DFT results

1. H3O⁺-assisted cleavage of the Si–N bond of Si(NH2)3-NHSiF3 (a Si3N4 model cluster) by HF in water, 3 additional explicit water molecules, 1 M preassociated etchant, associative pathway: PBE0-D3(BJ)/SMD//B3LYP-D4 (remark: this method missed its lab check; no saddle was found, so a constrained structure stands in for it) Gibbs energy of the first transition state relative to the separated reactants (Si-F forms and 2 H transfers, 25 °C) -14.9 kJ/mol
2. second transition state (TS2) of Zr–N bond cleavage by HF in water, ZrF3–NH2 cluster model of the oxidised zirconium nitride surface, 3 further explicit waters, etchant at 1 mol/L, a path on which the metal first binds the new group; at this point: Zr-N breaks: ωB97M-V/SMD//B3LYP-D4 Zr-N Wiberg bond order (bond to the leaving group) 0.10, intrinsic atomic orbital charge on the central Zr 1.89 e, intrinsic atomic orbital charge on the leaving N -0.85 e